Computed values

The reaction [C2H3O2]* + Hf(OiPr)4 → OiPr* + [C2H3O2]Hf(OiPr)3 (Hf(OiPr)4 = tetraisopropoxohafnium) at a full inhibitor layer of acetic acid (bound by AcOH + OH* → C2H3O2* + H2O; 3.4 per nm²) on a-SiO2 slab with 4.1 surface OH per nm² (in-plane cell area 1.45 nm², pressure of the gas 10 Pa) was studied in transition-state theory on HSE06-D3(BJ)//r2SCAN+rVV10 (remark: not checked against measurements; an unconfirmed saddle; one patch of a glass that a learned potential made; the slab has a lower form; with estimated vibrations), where its log10 of the rate constant of the reaction from the adsorbed state in s⁻¹ (250 °C) equals 4.6. Within transition-state theory on HSE06-D3(BJ)//r2SCAN+rVV10, the reaction O-[C3H9Si]* + Hf(NMe2)4 → O-Hf(NMe2)3* + [C3H9Si]NMe2 (Hf(NMe2)4 = tetrakis(dimethylamido)hafnium) at a full inhibitor layer of (dimethylamino)trimethylsilane (bound by SiMe3(NMe2) + H* → SiC3H9* + C2H7N; 2.0 per nm²), less one molecule per cell, on beta-Si3N4 (0001) with 6.0 OH and 6.0 NH groups per nm² (in-plane cell area 1.50 nm², pressure of the gas 10 Pa) (remark: not checked against measurements; an unconfirmed saddle; the slab has a lower form; with estimated vibrations) is found to have a log10 of the rate constant of the reaction from the adsorbed state in s⁻¹ (250 °C) of -12.6. The reaction Hf(NEtMe)4 → Hf(NEtMe)3* + NEtMe* (Hf(NEtMe)4 = tetrakis(ethylmethylamido)hafnium) at a full inhibitor layer of acetylacetone (enol) (bound by Hacac → C5H7O2* + ½ H2; 2.7 per nm²) on bare W(110) (1.48 nm² cell, gas at 10 Pa) was studied in transition-state theory on optB88-vdW//r2SCAN+rVV10 (remark: not checked against measurements; from a constrained structure, not a true saddle; with estimated vibrations), where its log10 of the rate constant of the reaction from the adsorbed state in s⁻¹ (250 °C) equals -50.9. Within transition-state theory on ωB97M-V//r2SCAN+rVV10, the reaction Hf(NMe2)4 → HfC8H24N4(H)* (in which the surface's O-H bond parts, with what it took from the surface in brackets; Hf(NMe2)4 = tetrakis(dimethylamido)hafnium) at a full inhibitor layer of 3-hexyne (bound by hexyne + H* → C6H11*; 2.5 per nm²), less one molecule per cell, on amorphous HfO2 with 6.7 OH per nm² (1.19 nm² cell, gas at 10 Pa) (remark: not checked against measurements; an unconfirmed saddle; one patch of a glass that a learned potential made; with estimated vibrations) is found to have a log10 of the rate constant of the reaction from the adsorbed state in s⁻¹ (250 °C) of 8.3. The reaction Ru(PhEt)(Et-chd) → Ru(PhEt)* + Et-chd* (Ru(PhEt)(Et-chd) = (1-ethyl-1,4-cyclohexadiene)(ethylbenzene)ruthenium) at a full inhibitor layer of butanal (bound by butanal → C4H7O* + ½ H2; 3.8 per nm²), less one molecule per cell, on bare Ru(0001) surface (in-plane cell area 1.57 nm², pressure of the gas 10 Pa) was studied in transition-state theory on optB88-vdW//r2SCAN+rVV10 (remark: not checked against measurements; from a constrained structure, not a true saddle; the inhibitors move aside, over an unknown barrier; with estimated vibrations), where its log10 of the rate constant of the reaction from the adsorbed state in s⁻¹ (250 °C) equals -2.7. Within transition-state theory on ωB97M-V//r2SCAN+rVV10, the reaction OH* + APTES → C9H22NO3Si* + H2O (APTES = (3-aminopropyl)triethoxysilane) on a-Al2O3 slab with 7.2 surface OH per nm² (in-plane cell area 1.11 nm², pressure of the gas 10 Pa) (remark: r2SCAN+rVV10 missed its lab check on sticking probabilities; a lower path may exist; crowded by its periodic images; one patch of a glass that a learned potential made; the slab has a lower form; with estimated vibrations) is found to have a log10 of the rate constant of the reaction from the adsorbed state in s⁻¹ (250 °C) of -4.0. Within transition-state theory on rev-vdW-DF2//r2SCAN+rVV10, the reaction imidazole → C3H3N2* + H* (by C-H scission, with the H going to the surface's N) on bare TiN(100) (1.16 nm² cell, gas at 10 Pa) (remark: this method missed its lab check on sticking probabilities; its electronic state is in doubt; with estimated vibrations) is found to have a log10 of the rate constant of the reaction from the adsorbed state in s⁻¹ (250 °C) of 3.1.